a-InGaZnO (In:Ga:Zn = 4:1:1), In atom (with a share of the trapped electrons; neighbours O at 2.08, 2.10 and 2.15 Å; nearest metal In at 2.86 Å; 1.48 Å from the defect) at an O vacancy (charge 0; the missing O was bonded to 3 In; nearest metals In at 1.5 Å, In at 1.9 Å, In at 2.9 Å, In at 3.5 Å and In at 3.7 Å) by LAK ΔSCF on r²SCAN geometries (remark: not checked against measurements; a learned potential made the glass; the structure isn't a minimum in HSE06) -> core-level In 3d binding-energy shift (relative to its element's mean in the defect-free film) -0.51 eV
two-atom system of uncharged Mg and Sr in free space, minimum-energy electronic state among those found by scalar-relativistic r²SCAN -> energy of the next electron configuration found above the lowest (2.8 Å apart) 0.14 eV, energy of the next electron configuration found above the lowest (3 Å apart) 0.11 eV, energy of the next electron configuration found above the lowest (3.25 Å apart) 0.39 eV, energy of the next electron configuration found above the lowest (3.5 Å apart) 0.63 eV, energy of the next electron configuration found above the lowest (3.75 Å apart) 0.84 eV
interstitial C at the (011) twin boundary in C54 TiSi2, one solute atom per 1.13 nm², with a the shortest axis and c the longest by DFT-r2SCAN (remark: not checked against measurements) -> segregation energy from an interstitial site in bulk TiSi2 (negative if bound) (most stable site) -0.14 eV
the gas-phase dissociation SiF2(SH)⁺ → SiF2⁺ + SH by ωB97M-V//ωB97X-D3(BJ) (remark: not checked against measurements) -> dissociation energy at 0 K 4.59 eV
ferroelectric orthorhombic zirconium(IV) oxide, Ta incorporated on the Zr sublattice (Ta_{Zr}) by r²SCAN with HSE06 band edges (remark: such peaks were too low in GaN; this method missed its lab check on levels) -> emission peak if radiative (hole capture at charge 0) 3.89 eV
2H-MoTe2 (P63/mmc), As on Te's site by r²SCAN+rVV10 -> Bader charge of the As atom (defect charge 0) -0.49 e, Bader charge of the As atom (defect charge -1) -0.53 e
gaseous ReMe4⁺, triplet, cation of: tetramethylrhenium by B2GP-PLYP-D3(BJ)//ωB97X-D3(BJ) (remark: the singlet is spin-contaminated, so the true gap is probably about twice this) -> electronic energy of the singlet relative to the triplet 0.42 eV
zircon-type ZrSiO4, Al incorporated on the Si sublattice (Al_{Si}), lowest-energy configuration for each charge state by DFT-HSE06 (remark: not checked against measurements) -> relaxation volume (charge -1, Fermi level at the valence band top) 5.1 Å³, relaxation volume (charge -1, Fermi level at the conduction band bottom) 0.7 Å³, slope of the formation energy with tensile biaxial strain in the (001) plane (charge -1, Fermi level at the valence band top) -31 meV/%, slope of the formation energy with tensile strain under uniaxial stress along [100] (charge -1, Fermi level at the valence band top) -15 meV/%
O-covered Mo(110) (0.50 ML, threefold sites, 2×1), N atom (bonded to 3 C; one of 2 alike) of intact adsorbed 1,3-dimethylimidazol-2-ylidene, surface coverage 0.89 nm⁻² by PBEsol ΔSCF on r²SCAN+rVV10 geometries (remark: its lab check passed, but had no case like this) -> core-level N 1s binding energy (from the Fermi level, calibrated to one measured line) 400.75 eV
two-atom system of uncharged K and Ca in free space, unrestricted formalism, lowest electronic state obtained by scalar-relativistic CCSD(T) (remark: unlike r2SCAN's) -> net number of unpaired spins (0.25 Å apart) 1, net number of unpaired spins (0.7 Å apart) 1
unimolecular decomposition of TaH2(g) to TaH(g) and H(g) by ωB97M-V//ωB97X-D3(BJ) (remark: not checked against measurements; a ground state's spin is unsure) -> bond dissociation energy at 0 K 2.72 eV
amorphous InGaZnO4 (cooled at 3 K/ps), O atom (bonded to 1 Ga and 2 Zn at 1.82 to 1.90 Å), defect-free, quenched sample 2 by DFT-r2SCAN (remark: such values missed their lab check; a learned potential made the glass) -> quadrupole coupling C_Q of ¹⁷O 3.52 MHz, field-gradient asymmetry η 0.36
reaction Ni(EtCp)2* → Ni(EtCp)* + (EtCp)* on Ni/Si-terminated NiSi(111) by harmonic transition-state theory on RPBE//rev-vdW-DF2 (remark: only an estimate, as no saddle converged) -> log10 of the forward rate constant in s⁻¹ (200 °C) -1.0, log10 of the forward rate constant in s⁻¹ (300 °C) 1.3, log10 of the forward rate constant in s⁻¹ (400 °C) 2.9, log10 of the backward rate constant in s⁻¹ (300 °C, per site at unit coverages) -16.2, log10 of the reaction probability per collision from the gas (300 °C) -14.5
transition state of the gas-phase protolysis WOCl4 + (CH3)3CNH2 → WO((CH3)3CNH)Cl3 + HCl, on the singlet potential energy surface by ωB97X-D3(BJ) -> H-Cl distance (forming bond) 1.40 Å, H-Cl Mayer bond order (forming bond) 0.72
ZrO2 in the tetragonal P42/nmc phase with 6.25% tellurium substitution on the cation sublattice, fully relaxed, single Zr30Te2O64 SQS by HSE06 on r²SCAN+rVV10 geometries (remark: not checked against measurements) -> highest filled level relative to the polar Pca21 phase's (aligned at the anions) -0.11 eV, lowest empty level relative to the polar Pca21 phase's (aligned at the anions) 0.06 eV
aqueous cleavage of the Ge-H bond of GeH(GeH3)2-H (a cluster model of germanium) by water (helped by ethylenediamine), 3 extra explicit H2O, [etchant] = 1 M, associative pathway by PBE0-D3(BJ)/SMD//B3LYP-D4 (remark: this method missed its lab check; no saddle was found, so a constrained structure stands in for it) -> Gibbs energy of the second transition state relative to the separated reactants (Ge-H breaks, 25 °C) 147.4 kJ/mol
single Zr atom on suspended graphene with a hexavacancy (one C6 ring missing) whose 6 rim atoms are each saturated with one F, transition state for permeation through the layer by r²SCAN+rVV10 (remark: the spin state depends on the k-mesh) -> Hirshfeld moment of Zr 1.17 μB, net spin moment 2 μB
the reaction SiClI2* → SiClI* + I* on Si-terminated tetragonal WSi2(112) by harmonic transition-state theory on rev-vdW-DF2 (remark: this method missed its lab check on barriers) -> log10 of the forward rate constant in s⁻¹ (200 °C) 12.6, log10 of the forward rate constant in s⁻¹ (300 °C) 12.5, log10 of the forward rate constant in s⁻¹ (400 °C) 12.5, log10 of the backward rate constant in s⁻¹ (300 °C, per site at unit coverages) 8.0
amorphous In-Ga-Zn oxide (In:Ga:Zn = 2:2:1), Ga atom (bonded to 5 O; 3.49 Å from the defect) at interstitial H (charge -1; as a hydroxyl; nearest metals In at 2.5 Å, Zn at 2.5 Å, In at 2.9 Å, Zn at 3.0 Å and In at 3.2 Å) by LAK on r²SCAN geometries (remark: such values missed their lab check; a learned potential made the glass; metals trap two of the electrons, and in HSE06 such forms are almost never as stable as charge +1; includes a lasting rearrangement of the glass) -> quadrupole coupling C_Q of ⁷¹Ga 11.4 MHz
CH3C(O)CHC(O)CH2O adsorbed on Cu(111) by optB88-vdW//rev-vdW-DF2 (remark: the same calculation in rev-vdW-DF2 missed its lab check) -> formation energy (against CH4(g), H2O(g) and H2(g)) 5.91 eV
cleavage of the Si–O bond by aqueous F⁻ in the SiF3-OSiF3 cluster model of SiO2, 3 extra explicit H2O, [etchant] = 1 M, associative pathway by ωB97M-V/SMD//B3LYP-D4 (remark: this method missed its lab check) -> Gibbs energy barrier at 25 °C (largest rise from the reactants or any minimum reached first) 41.1 kJ/mol, log10 of the Eyring rate per bond in s⁻¹ (25 °C, 1 mol/L of etchant) 5.6
amorphous In-Ga oxide (In:Ga = 3:1), O atom (bonded to 3 In and 1 Ga; 3.06 Å from the defect) at an O vacancy (charge 0; the missing O was bonded to 3 In; nearest metals In at 1.8 Å, In at 2.2 Å, In at 2.3 Å, In at 2.8 Å and Ga at 3.8 Å) by HSE06 on r²SCAN geometries (remark: such values missed their lab check; a learned potential made the glass) -> quadrupole coupling C_Q of ¹⁷O -3.06 MHz
HfO2 (polar orthorhombic Pca2₁) doped with La on 12.5% of the cation sublattice and charge-balanced by vacancies on 3.12% of O sites, (111) thin film under 0% epitaxial strain, equal biaxial, one Hf28La4O62 SQS supercell, single-domain, Cartesian 1 along the longest lattice vector of the polar cell, 3 along +P with fluorite as the zero of polarization by DFT-r2SCAN (remark: not checked against measurements) -> elastic constant C11 290 GPa, elastic constant C22 360 GPa, elastic constant C33 363 GPa, elastic constant C23 129 GPa, elastic constant C13 113 GPa, elastic constant C12 116 GPa
a-HfO2 with an OH site density of 6.7 sites/nm², reaction O-H* + HfCp2Cl2 → O-Hf(C5H5)2Cl* + HCl (HfCp2Cl2 = dichlorobis(cyclopentadienyl)hafnium) at a full inhibitor layer of butanethiol (bound by BuSH + OH* → C4H9S* + H2O; 3.3 per nm²), less one molecule per cell,, 10 Pa gas pressure, 1.19 nm² cell by transition-state theory on r²SCAN+rVV10 (remark: not checked against measurements; from a constrained structure, not a true saddle; one patch of a glass that a learned potential made; with estimated vibrations) -> log10 of the reaction probability per collision (250 °C) -1.3